{"formula": "Y6CoSb2", "sg": "P-62m", "xc": "GGA-PBEsol", "density of states N(E) averaged over approximately E_F ± 0.4 eV [states/eV per atom]": 1.163}
{"formula": "BaSnRhGe2", "sg": "Fmm2", "xc": "r2SCAN meta-GGA", "density of states N(E) averaged over approximately E_F ± 0.4 eV [states/eV per atom]": 0.406, "VRH shear modulus G [GPa]": 38.37, "VRH Young's modulus [GPa]": 99.27, "VRH Poisson's ratio": 0.293, "longitudinal sound velocity v_l (polycrystalline) [km s⁻¹]": 4.247, "transverse acoustic velocity v_T in polycrystalline form [km s⁻¹]": 2.296}
{"formula": "ordered Hf0.5Zr0.5Si", "sg": "Amm2", "case": "As incorporated on the Si sublattice (As_{Si}) (next to 4 Hf, 2 Si and 3 Zr), site fraction 1/12", "xc": "GGA-PBEsol", "density of states N(E) averaged over approximately E_F ± 0.4 eV [states/eV per atom]": 0.367}
{"formula": "Sc3HfAl8", "sg": "Cm", "case": "neutral vacant Sc site (Va_{Sc}) (next to 12 Al, 1 Hf and 3 Sc), 36 atoms per supercell", "xc": "r2SCAN meta-GGA", "density of states N(E) averaged over approximately E_F ± 0.4 eV [states/eV per atom]": 0.467}